Calculated properties

DFT (r2SCAN) run on BN [F-43m], La on B's site, charge +2 finished: La displacement from the ideal lattice site = 0.32 Å